{"compound": "a-SiO₂ surface, F surface density 4.1 nm⁻²", "system": "etch step (*O)SiF3 + Cl2(g) → *OCl + SiClF3(g) (Cl2 breaking the last Si-O back bond; once the site has reacted with 1 HF), starting geometry around one Si atom: Si-F bonds of 1.56, 1.56 and 1.57 Å, Si-O bond of 1.60 Å, in a cell of 1.45 nm²", "method": "HSE06-D3(BJ)//r²SCAN+rVV10", "remark": "not checked against measurements; one patch of a glass that a learned potential made; one site of one small amorphous model; the surface is metastable, as it has a lower form", "pre-reaction adsorption energy, negative for a bound state [eV]": -0.21, "ΔE_rxn (separated reactants → separated products) [eV]": 1.46, "ΔE (separated reactants → separated products, best site) [eV]": 1.31, "E(adsorbed products) − E(separated reactants) [eV]": 1.10, "ΔE_des of the gaseous product [eV]": 0.36}
{"compound": "rock salt Al0.67Sc0.33N with Zn on 2.08% of the cation sites and Ti on 2.08% of the cation sites", "system": "stress-free, one quasi-random Al30Sc16TiZnN48 cell", "method": "r²SCAN+rVV10", "average QTAIM atomic charge of Al [e]": 2.52, "average QTAIM atomic charge of Sc [e]": 1.89, "average QTAIM atomic charge of Zn [e]": 1.16, "average QTAIM atomic charge of Ti [e]": 2.12, "average QTAIM atomic charge of N [e]": -2.28}
{"compound": "individual Ta adatom at the Pd(111) B-step with triangular microfacets", "method": "r²SCAN+rVV10", "remark": "this method missed its lab check on metal adatoms; the adatom is metastable, as it's lower once it enters or rearranges the surface; the slab's magnetism may be an artefact", "adatom adsorption energy at the lower step edge, referenced to the isolated atom (negative if bound) [eV]": -8.939}
{"compound": "Al₂O₃ on In₃GaZn₂O₈ (both amorphous)", "system": "O atom (bonded to 3 Al at 1.76 to 1.91 Å; 2.7 Å from the defect's centre; 4.2 Å into the amorphous Al2O3 from the interface) at an O vacancy with added F (charge +1; 1.8 Å into the amorphous Al2O3 from the interface) in a stack", "method": "PBEsol ΔSCF on HSE06 geometries", "remark": "atoms' shifts narrowly missed their lab check; one small model of the interface; includes a wider rearrangement of the stack", "O 1s core-level shift relative to the same atom in the defect-free structure [eV]": 0.69, "contribution of initial-state effects to the oxygen 1s XPS shift compared with the same atom without the defect [eV]": 0.65, "screening part of the defect-induced O 1s core-level shift (same atom, with vs. without the defect) [eV]": 0.04}
{"compound": "monoclinic hafnium oxide", "space_group": "#14", "system": "Si(Hf)–C(O) complex, charge -1, spin 1/2, on the O site with 4 Hf at a mean 2.20 Å, about C1 symmetry, nucleus: Si with 3 O at 1.66 to 1.74 Å and 1 C at 1.85 Å, part of the defect, 1.85 Å from the atom with the most spin", "method": "HSE06 hybrid DFT", "remark": "this charge is never the stable one", "Voronoi spin population of the atom [electrons]": 0.002, "s-orbital spin population in the atom's PAW sphere [electrons]": -0.005, "PAW-sphere p spin population of the atom [electrons]": -0.004, "integrated d spin density inside the atomic PAW sphere [electrons]": 0.005}
{"compound": "WO₃ etching by aqueous HF₂⁻ plus NH₄⁺ (cluster WO₂(OH)-OWO₂OH, W-O bond broken)", "system": "explicit solvation by 3 extra waters, 1 molar etchant in preassociated form, bond from metal to entering group formed first", "method": "ωB97M-V/SMD//B3LYP-D4", "remark": "this method missed its lab check; includes the metal's uptake of water; the metal may hold too few waters; forms with a further bridge, which can be much lower, were left out", "TS1 electronic energy relative to infinitely separated reactants (W-F bond forming, H transferring) [kJ mol⁻¹]": -122.3, "electronic energy of the first intermediate (bond intact, new non-water ligand on the metal) relative to the separated reactants [kJ mol⁻¹]": -169.1, "SCF energy of TS2 relative to the separated reactants, W-F bond making with H transfer [kJ mol⁻¹]": -125.3, "relative electronic energy of intermediate 2 with the bond uncleaved and a new ligand other than water at the metal center (separated reactants = 0) [kJ mol⁻¹]": -199.2, "electronic energy of the product complex relative to the isolated reactants [kJ mol⁻¹]": -157.4}
{"compound": "reactant-side complex (gas-phase protolysis, Ga(C₂H₅)₂(NH₂) + NH₃ → Ga(C₂H₅)(NH₂)₂ + C₂H₆)", "system": "calculated as a singlet", "method": "ωB97M-V//ωB97X-D3(BJ)", "remark": "not checked against measurements", "ΔH(298 K) relative to separated reactants [kJ mol⁻¹]": -58.1}
{"compound": "the aqueous cleavage of the B-O bond of B(OH)2-OSi(OH)3 (a cluster model of borosilicate glass) by water", "system": "6 further explicit waters, in pure water, associative path", "method": "ωB97M-V/C-PCM//B3LYP-D4", "remark": "this method missed its lab check; in ωB97M-V/SMD it lies below a neighboring minimum, so is no barrier from that side", "ΔG‡(TS2, H transfer) measured from the separated reactants at 25 °C [kJ mol⁻¹]": 31.6, "relative Gibbs energy of TS4 (B-O bond breaking, 25 °C, separated reactants set to zero) [kJ mol⁻¹]": 42.0}